compound & symmetry & case & theory & density of electronic states g(E) within roughly 0.4 eV on either side of the Fermi level [states/eV per atom] \\
\hline
GaYZn & P63mc & Cu-for-Zn substitution, 1/8 substitution & PBEsol & 0.363 \\
CV2 & P-3m1 & Y-for-vanadium substitution, 1/18 substitution & PBEsol & 0.688 \\
S10Ta2W3 & P1 & O-for-S substitution (site 10 of 10), 1/20 substitution & r2SCAN & 0.275 \\
BaO3Sc & Pm-3m & Bi-for-Sc substitution, 1/8 substitution & r2SCAN+SOC & 0.863 \\
HfPd2In & P4/mmm & Al substituting for In, under +1.6% of biaxial strain in the (001) plane (on the ordered crystal's own axes), 1 in 8 & r2SCAN & 0.473 \\
Mg3Pd2RuSn3 & P-62m & - & PBEsol & 0.424 \\
CuIr2Sc3 & P4/mmm & - & HSE06 & 0.350 \\
Hf3InRh4 & R-3m & neutral Hf vacancy defect (14-fold site), 32-atom host supercell & PBEsol & 0.662 \\